formula & space group & system & theory & remark & mean phonon-defect scattering rate from the force-constant change alone (1.5 THz) [ns⁻¹] \\
\hline
ZnInGaO$_{4}$ & R3m & Al$_{In}$, modeled as ordered, uncharged defects at 1E20/cm³ & r²SCAN + T-matrix and Boltzmann transport & this method missed its lab check; the real, disordered material conducts heat much less well & 0.35 \\